Q: What does DFT-HSE06 give for the (11-20) surface of trigonal AlGeO3 (space group P-31m, no. 162) (terminated by 2 O, with O beneath, from the bulk band edges)?
A: The electron affinity is 4.12 eV.

Task: estimate the DFT-r2SCAN result for the (001) surface of inverse spinel zinc orthostannate (space group Imma, no. 74) (Sn2O4-terminated, with Zn beneath, from the bulk band edges).
Answer: electron affinity 4.22 eV
Measurements on Zn2SnO4 (Fd-3m) find an electron affinity of 4.1 eV.

Q: What does r²SCAN+rVV10 give for the (111) surface of triclinic C16H20CoN14S2 (space group P-1, no. 2) (terminated by S (out of HNS), with CH, HN (out of HNS) and CH2 beneath, from the bulk band edges)?
A: The electron affinity is 3.97 eV.

Task: estimate the DFT-HSE06 result for the (011) surface of orthorhombic CsGdSiS4 (space group P2_12_12_1, no. 19) (terminated by a half layer of S, with a half layer of Gd, S, Si, a half layer of S and S beneath, from the bulk band edges).
Answer: electron affinity 2.54 eV

Task: estimate the DFT-HSE06 result for the (010) surface of Na2CdCl4 (space group Pbam) (ending in Na over Cl, from the bulk band edges).
Answer: electron affinity 3.00 eV

Q: What does r²SCAN+U give for the (100) surface of tetragonal chromium titanium tantalum oxide (CrTiTaO6) (space group P4_2nm, no. 102) (terminated by 3 O, with CrTiTa beneath, from the bulk band edges)?
A: The electron affinity is 5.27 eV.

Task: estimate the DFT-r2SCAN result for the (1-10) surface of triclinic RbSbBrF3 (space group P-1, no. 2) (F-terminated, with Sb beneath, from the bulk band edges).
Answer: electron affinity 2.14 eV

Q: What does r²SCAN+rVV10 give for the (010) surface of monoclinic Cs2Hg3I8·H2O (space group Cm, no. 8) (HgI-terminated, with I beneath, from the bulk band edges)?
A: The electron affinity is 4.48 eV.